First-principles data

VTaC2 (space group P4/mmm, no. 123), (110) surface, 6.5 Å film / DFT-PBE / density of states within about 0.2 eV of the Fermi level: 0.657 states/eV per atom
Al2YN3 (space group Cmc21, no. 36), (110) surface, 15.0 Å film / HSE06@PBE / calculated band gap: 3.17 eV
ordered In0.625Ga0.25Al0.125Sb (space group Amm2, no. 38) / r²SCAN+D3(BJ)-ATM+SOC (remark: doubtful: it includes the strain energy of another functional's geometry) / formation energy: -0.20 eV/atom
BiSbSTe2 (space group R3m, no. 160), sheet, 2 layers / r²SCAN+rVV10 (remark: doubtful) / electron affinity: 4.54 eV
NiFeBeSi (space group F-43m, no. 216), (110) surface, 3.8 Å film / DFT-PBE (remark: doubtful) / work function: 4.82 eV
fluorite-type PtAl2 (space group Fm-3m) / DFT (LDA) / density of states within about 0.4 eV of the Fermi level: 0.381 states/eV per atom
alpha-PbO2-type GeO2 (space group Pbcn), (010) surface, 10.8 Å film / rigid-ion Morse (force field) / surface energy: 1.71 J/m2
delta′-niobium nitride / DFT-PBEsol / density of states within about 0.2 eV of the Fermi level: 0.310 states/eV per atom / mean Fermi velocity: 4.188 10⁵ m/s
Mg2SiO4 (magnesium orthosilicate) (space group P-3m1, no. 164) / HSE06@PBE / calculated widest gap near the Fermi level: 6.599 eV / calculated gap between filled and empty levels: 6.599 eV [expt.: Mg2SiO4 (forsterite, Pnma): band gap = 8.8 eV (298 K, approximate value)]
ordered Sn0.1Si0.9 (space group Cm, no. 8), neutral point defect V_Si (site 3 of 9), 30-atom cell, Sn-rich / DFT (r2SCAN) / formation energy: 2.35 eV
cubic chromium nitride, point defect Mo_Cr, 1 in 16 / SevenNet-0 (machine-learned potential) (remark: not the ground state) / substitution energy: 0.21 eV
CuAl2-type Ta2Ni (space group I4/mcm), (101) surface, 3.8 Å film / EAM (force field) / surface energy: 2.30 J/m2
HfSnS4 (space group Imma), (110) surface, 5.1 Å film / HSE06@PBE / calculated band gap: 2.13 eV
SnHfSe4, sheet / DFT-PBE / work function: 6.00 eV
kieserite-type MgH2SeO5 (space group C2/c, no. 15), neutral point defect Se_Mg, 36-atom cell, from the pure elements / MACE-MPA-0 (machine-learned potential) / formation energy: 7.63 eV
NbTaAgLiO6 (space group C2, no. 5), neutral point defect Nb_i, 30-atom cell, from the pure elements / LAK (remark: doubtful: it includes the strain energy of another functional's geometry) / formation energy: 2.00 eV